{"compound": "monoclinic ZrO₂", "system": "N substitutional on O neighboring a La substitutional on Zr, charge -1, spin 1/2, on the O site with 4 Zr at a mean 2.21 Å, about C1 symmetry, nucleus: La with 6 O at 2.24 to 2.46 Å and 1 N at 2.44 Å, part of the defect, 2.44 Å from the atom with the most spin", "method": "PBEsol on HSE06 geometries", "remark": "this charge is never the stable one", "net spin within the atom's Voronoi cell [electrons]": 0.054}
{"compound": "cubic Y₂O₃", "system": "interstitial O neighboring a Hf substitutional on Y, charge 0, spin 1/2, on the Y site with 6 O at a mean 2.28 Å, about C1 symmetry, nucleus: Y with 6 O at 2.25 to 2.30 Å, 4.15 Å from the atom with the most spin", "method": "r2SCAN on HSE06 geometries", "remark": "this charge is never the stable one", "net spin within the atom's Voronoi cell [electrons]": 0.004}